Compound, Symmetry, Case, Theory, Remark, net magnetic moment μ [μB/atom]
YMnFeSi2, #22, under an applied pressure of 12 GPa, PBEsol, -, 0.5
lithium ruthenate, #15, ordered C2 structure with 56% unlike-atom pairs, HSE06, -, 0.3
FeRhCu, #129, fixed FeRhPd cell, LDA, -, 0.9
BaRuSbO6, P312, -, HSE12s, -, 0.3
CrRh6Pt, P4/mmm, -, r2SCAN, -, 0.1
Zr3CrAl3Si2, P-62m, -, r2SCAN, -, 0.2
HfCoPdIn, #131, -, LDA, doubtful, 0.2
HfFe6Ge6, #191, ε_biax = -0.8% in the (10-10) plane, BLYP, -, 0.7